{"formula": "ScAlP2", "sg": "Pmn21", "xc": "r2SCAN+rVV10", "density [g/cm3]": 2.74, "E_compound − E_competing phases [meV per atom]": 208, "cohesive energy (E_coh) [eV per atom]": 4.77, "density of states at the Fermi level [per eV per atom]": 0.01}
{"formula": "CuScCr4S8", "sg": "F-43m", "xc": "r2SCAN", "density [g/cm3]": 3.69, "E_compound − E_competing phases [meV per atom]": 20, "cohesive energy (E_coh) [eV per atom]": 4.41}
{"formula": "NiZnAsBr", "sg": "Pm", "xc": "r2SCAN+rVV10", "density [g/cm3]": 5.86, "E_compound − E_competing phases [meV per atom]": 38, "cohesive energy (E_coh) [eV per atom]": 3.30, "density of states at the Fermi level [per eV per atom]": 0.24}
{"formula": "CoRu2S6", "sg": "Pnnm", "xc": "r2SCAN+rVV10", "density [g/cm3]": 5.59, "E_compound − E_competing phases [meV per atom]": 49, "cohesive energy (E_coh) [eV per atom]": 4.71, "density of states at the Fermi level [per eV per atom]": 0.28}
{"formula": "In2GeSe2", "sg": "P-3m1, No. 164", "xc": "r2SCAN+rVV10", "density [g/cm3]": 5.44, "E_compound − E_competing phases [meV per atom]": 2, "cohesive energy (E_coh) [eV per atom]": 3.47}
{"formula": "BeGe2P2", "sg": "P21, No. 4", "xc": "r2SCAN+rVV10", "density [g/cm3]": 3.91, "E_compound − E_competing phases [meV per atom]": 40, "cohesive energy (E_coh) [eV per atom]": 4.05}
{"formula": "barium zirconium phosphide (Ba5Zr2P3)", "sg": "P3m1, No. 156", "xc": "r2SCAN", "density [g/cm3]": 3.89, "E_compound − E_competing phases [meV per atom]": 121, "cohesive energy (E_coh) [eV per atom]": 4.03, "density of states at the Fermi level [per eV per atom]": 0.51}
{"formula": "monoclinic zinc metasilicate pyroxene", "case": "without spin polarization", "xc": "r2SCAN+U+rVV10", "density [g/cm3]": 4.32, "measured": "ZnSiO3 (amorphous): density = 3.86 g/cm³ (glass)"}